Na/1H-MoSe2 free-standing monolayer with a four-Se vacancy cluster made of two adjacent empty columns (one Na atom) (adatom binding site, substrate supercell of 77 atoms) was studied in r2SCAN+rVV10, where its highest occupied level relative to vacuum on the atom side equals -4.99 eV and its LUMO level, with the atom-side vacuum level as zero equals -4.85 eV.
Within HSE06+rVV10 on r2SCAN+rVV10 geometries, 1H-MoS2 monolayer, free-standing, with two side-by-side S vacancies in the upper S plane and one Ag atom (adsorbed state reached from the upper face, periodic substrate layer of 79 atoms) is found to have a highest occupied level relative to vacuum on the atom side of -5.46 eV and a LUMO level, with the atom-side vacuum level as zero of -4.61 eV.
Within r2SCAN+rVV10, one Au atom on free-standing monolayer 1H-MoS2 with O in place of one S of the upper face (where it lands from above, in a periodic sheet of 81 atoms) is found to have a highest occupied level relative to vacuum on the atom side of -5.32 eV and a LUMO level, with the atom-side vacuum level as zero of -4.75 eV.
an isolated Rh atom on suspended single-layer h-BN containing a hexavacancy (one hexagonal ring removed) (adatom binding site, substrate supercell of 66 atoms) was studied in HSE06+rVV10 on r2SCAN+rVV10 geometries, where its highest occupied level relative to vacuum on the atom side equals -5.64 eV and its LUMO level, with the atom-side vacuum level as zero equals -2.88 eV.
K adatom on a free-standing 1T-ZrS2 monolayer with a nearest-neighbour S divacancy across the layer, one vacancy in the top and one in the bottom face (adatom binding site, substrate supercell of 46 atoms) was studied in HSE06+rVV10 on r2SCAN+rVV10 geometries (remark: the spin state depends on the k-mesh), where its highest occupied level relative to vacuum on the atom side equals -4.21 eV and its LUMO level, with the atom-side vacuum level as zero equals -3.91 eV.
one In atom on suspended single-layer 1H-WSe2 with a vacancy cluster of one W plus three nearest-neighbour Se atoms, cut from the top face (adsorbed state reached from the upper face, periodic substrate layer of 77 atoms) was studied in HSE06+rVV10 on r2SCAN+rVV10 geometries, where its highest occupied level relative to vacuum on the atom side equals -5.09 eV and its LUMO level, with the atom-side vacuum level as zero equals -4.29 eV.
single K atom on free-standing monolayer 1H-MoS2 with a V_MoS6 vacancy complex (one Mo and its six S neighbours missing) (adatom binding site, substrate supercell of 74 atoms) was studied in HSE06+rVV10 on r2SCAN+rVV10 geometries, where its highest occupied level relative to vacuum on the atom side equals -5.55 eV and its LUMO level, with the atom-side vacuum level as zero equals -4.80 eV.
Within r2SCAN+rVV10, one Mo atom on free-standing pristine monolayer h-BN (where it lands, in a periodic sheet of 72 atoms) is found to have a highest occupied level relative to vacuum on the atom side of -4.40 eV and a LUMO level, with the atom-side vacuum level as zero of -1.42 eV.
lone Bi atom on a substrate-free h-BN monolayer having a divacancy (adatom binding site, substrate supercell of 70 atoms) was studied in r2SCAN+rVV10, where its highest occupied level relative to vacuum on the atom side equals -4.23 eV and its LUMO level, with the atom-side vacuum level as zero equals -3.09 eV.
single Bi atom on free-standing monolayer 1H-WSe2 with a V_WSe6 vacancy complex (one W and its six Se neighbours missing) (adatom binding site, substrate supercell of 74 atoms) was studied in HSE06+rVV10 on r2SCAN+rVV10 geometries, where its highest occupied level relative to vacuum on the atom side equals -5.53 eV and its LUMO level, with the atom-side vacuum level as zero equals -5.08 eV.
Within HSE06+rVV10 on r2SCAN+rVV10 geometries, free-standing monolayer 1T-ZrS2 with one S vacancy in the upper face (periodically repeated sheet, 47 atoms in the repeat unit) is found to have a highest filled level relative to the vacuum (upper face) of -5.33 eV and a lowest empty level relative to the vacuum (upper face) of -5.00 eV.
one Au atom on free-standing single-layer h-BN with an SW (55-77) defect (adsorbed state reached from the upper face, periodic substrate layer of 72 atoms) was studied in r2SCAN+rVV10 (remark: the atom heals the defect), where its highest occupied level relative to vacuum on the atom side equals -4.86 eV and its LUMO level, with the atom-side vacuum level as zero equals -3.57 eV.
Ir adatom on free-standing O-doped 1H-WS2 monolayer (one upper-face S replaced by O) (adsorbed state reached from the upper face, periodic substrate layer of 81 atoms) was studied in HSE06+rVV10 on r2SCAN+rVV10 geometries, where its highest occupied level relative to vacuum on the atom side equals -5.67 eV and its LUMO level, with the atom-side vacuum level as zero equals -4.42 eV.
one Pd adatom on freestanding monolayer h-BN with a single V_B, in-plane lattice expanded by 4% biaxially (adatom binding site, substrate supercell of 71 atoms) was studied in HSE06+rVV10 on r2SCAN+rVV10 geometries, where its highest occupied level relative to vacuum on the atom side equals -5.63 eV and its LUMO level, with the atom-side vacuum level as zero equals -4.01 eV.
one Ag adatom on free-standing monolayer h-BN with a four-atom hole (one N and its three neighbours) whose 6 rim atoms each carry one H (adatom binding site, substrate supercell of 74 atoms) was studied in r2SCAN+rVV10, where its highest occupied level relative to vacuum on the atom side equals -4.79 eV and its LUMO level, with the atom-side vacuum level as zero equals -3.57 eV.
Re single atom on pristine 1H-phase MoTe2 monolayer, free-standing (adatom binding site, substrate supercell of 63 atoms) was studied in r2SCAN+rVV10, where its highest occupied level relative to vacuum on the atom side equals -4.66 eV and its LUMO level, with the atom-side vacuum level as zero equals -3.98 eV.